Simulation summary

crystal & space group & system & functional & result \\
\hline
BeMgZn$_{2}$Te$_{4}$ & P$\bar{4}$2m, no. 111 & - & r2SCAN+D3(BJ)-ATM & reciprocal of the direction-averaged inverse hole effective mass 0.434 m_0; maximum zone-centre vibrational frequency of the computational cell 411.0 cm-1; ΔH$_{mix}$ relative to BeZn$_{3}$Te$_{4}$ (P$\bar{4}$3m) and BeMg$_{3}$Te$_{4}$ (P$\bar{4}$3m) 13.79 meV/atom \\
Na$_{2}$YBiTe$_{4}$ & P2/m, no. 10 & +2% biaxial strain in (100), no Poisson relaxation & r²SCAN & strain energy E$_{s}$ 5.391 meV/atom; mean in-plane stress σ$_{∥}$ (positive = tensile) 1.271 GPa \\
InGaAlP$_{3}$ & Imm2, no. 44 & - & GGA-PBEsol & average volume per atom 21.9 A^3/atom \\
V$_{2}$B & I4/mcm, no. 140 & - & GGA-PBEsol & ΔH$_{f}$ -0.60 eV/atom \\